First-principles data

monoclinic Sr₂YAgSe₄ [#10], under 4 GPa
functional: r²SCAN+D3(BJ)
mean electronic relative permittivity: 6.266
long-wavelength refractive index (mean over directions): 2.503

orthorhombic SrPtH₄ [#71]
functional: r²SCAN+D3(BJ)
mean electronic relative permittivity: 4.943
long-wavelength refractive index (mean over directions): 2.223

tetragonal ordered Mg₀.₂Zn₀.₈O [#119]
functional: GGA-PBEsol
remark: doubtful
mean electronic relative permittivity: 4.664
long-wavelength refractive index (mean over directions): 2.160

monoclinic Ca₃AsF₃ [#11]
functional: GGA-PBEsol
remark: doubtful
mean electronic relative permittivity: 4.370
long-wavelength refractive index (mean over directions): 2.091

monoclinic Tl₂SnMg₂Te₄ [#12]
functional: GGA-PBEsol
remark: doubtful
mean electronic relative permittivity: 14.40
long-wavelength refractive index (mean over directions): 3.795

tetragonal Mg₃SnSe₄ [#121]
functional: DFT-LDA
mean electronic relative permittivity: 6.320
long-wavelength refractive index (mean over directions): 2.514
birefringence (extraordinary less ordinary index): -0.104

orthorhombic ZrPbO₄ [#65]
functional: GGA-PBEsol
remark: doubtful
mean electronic relative permittivity: 5.964
long-wavelength refractive index (mean over directions): 2.442

orthorhombic LaSe₂ [#71], +2.25% biaxial strain in (010), no Poisson relaxation
functional: GGA-PBEsol
remark: doubtful
mean electronic relative permittivity: 7.490
long-wavelength refractive index (mean over directions): 2.737